First-principles data

Compound, Symmetry, System, Theory, Remark, Lattice thermal conductivity along b at 300 K by the Boltzmann equation in a learned potential [W/(m K)], Lattice thermal conductivity along c at 300 K by the Boltzmann equation in a learned potential [W/(m K)]
V5GaC2, Immm, temperature: 300, "Boltzmann equation in PET-MAD, on a structure that the potential relaxed and DFT didn't", "without scattering by electrons; metallic, and in good metals electrons carry most of the heat; the lattice part leaves out scattering by electrons, so may be too high", 22.64, 17.23